DFT results

With PBE, we obtain for a substitutional platinum impurity at the nickel site (next to 5 Co, 2 Ge, 3 Ni and 3 Si) in Co2Ni2SiGe (Pm, no. 6) (Pt doping level: 25%) a density of states within about 0.4 eV of the Fermi level of 0.712 states/eV per atom, a spin polarisation near the Fermi level of -26.24 %, a net spin moment of the cell of 1.941 μB and a largest spin moment on one atom of 0.612 μB.